wurtzite aluminum nitride (P6₃mc), V_N–Zn_Al, charge +2, atom: N with 3 Al at 1.85 to 1.88 Å and 1 Zn at 1.93 Å, 1.9 Å from the defect by r2SCAN ΔSCF (remark: such values missed their lab check) => N 1s binding energy shift with respect to the pristine bulk 0.47 eV, initial-state N 1s binding-energy shift with respect to the pristine crystal 0.66 eV, screening contribution to the N 1s binding-energy shift with respect to the pristine crystal -0.19 eV
polar-oriented GaN with Si₃N₄ overlayers, N atom (bonded to 4 Ga at 1.94 to 2.08 Å; 3.1 Å from the defect's centre; 6.0 Å into the GaN from the interface at the N face (000-1) of GaN) at an N vacancy (charge -1; 6.0 Å into the GaN from the interface at the N face (000-1) of GaN) in a stack by r2SCAN ΔSCF on HSE06 geometries (remark: atoms' shifts narrowly missed their lab check; one small model of the interface) => N 1s binding energy minus its average over interior sites of the GaN without the defect -0.45 eV
gaseous N-methylmethanimine (MeNCH2), N atom (bonded to 2 C), single molecule in vacuum by CCSD(T) with a fixed core hole on r2SCAN+rVV10 geometries => shift in N 1s core ionisation energy relative to nitrogen attached to 3 H in NH₃ gas -0.28 eV
polar-oriented Al₀.₂₅Ga₀.₇₅N with Si₃N₄ overlayers, N atom (bonded to 1 N at 1.51 Å and 2 Si at 1.80 to 1.90 Å; 3.1 Å from the defect's centre; 2.2 Å into the amorphous Si3N4 from the interface at the N face (000-1) of Al0.25Ga0.75N) at an N dangling bond (backed by two Ga and one Al) (charge +1; 0.6 Å into the Al0.25Ga0.75N from the interface at the N face (000-1) of Al0.25Ga0.75N) in a stack by PBEsol ΔSCF on HSE06 geometries (remark: atoms' shifts narrowly missed their lab check; one small model of the interface; the defect has rebonded away from its first site; includes this model's interface dipole) => N 1s binding energy minus its average over interior sites of the Al₀.₂₅Ga₀.₇₅N without the defect 2.00 eV, N 1s binding energy shift due to initial-state effects, relative to the line averaged over the Al₀.₂₅Ga₀.₇₅N interior before the defect is introduced 1.74 eV, core-hole screening term in the nitrogen 1s photoemission shift from the mean line inside the Al₀.₂₅Ga₀.₇₅N before the defect is introduced 0.26 eV